## gas-phase ion-pair formation e⁻ + AlMe(OMe)2 → Al(OMe)2⁺ + CH3⁻ + e⁻
CCSD(T)//ωB97X-D3(BJ) results
remark: not checked against measurements
thermochemical threshold at 0 K: 10.35 eV

## an isolated pair of neutral Ta and Pt atoms, lowest electronic state found, head-on collision, by centre-of-mass energy
scalar-relativistic PBE0 results
remark: not checked against measurements; lacks spin-orbit coupling, which matters here
closest-approach distance at 1 eV: 1.773 Å
closest-approach distance at 3 eV: 1.722 Å
closest-approach distance at 10 eV: 1.609 Å
closest-approach distance at 30 eV: 1.441 Å
closest-approach distance at 100 eV: 1.213 Å

## Ag4Lu (I4/m), r2SCAN lattice parameters and atomic positions
LAK results
average carrier speed at the Fermi level: 7.96 ×10⁵ m/s

## non-crystalline In–Ga–Zn oxide with [In]:[Ga]:[Zn] = 2:1:2, Zn atom (bonded to 4 O; 3.89 Å from the defect) at an O vacancy (charge 0; the missing O was bonded to 3 In; nearest metals In at 1.8 Å, In at 1.9 Å, In at 2.5 Å, In at 3.2 Å and Zn at 3.5 Å)
DFT-r2SCAN results
remark: not checked against measurements; a learned potential made the glass; with the core hole its sign may differ
Zn 1s binding energy shift without final-state effects, relative to the Zn average in the defect-free film: -0.16 eV
defect-induced initial-state shift in the Zn 1s binding energy of the same atom: -0.01 eV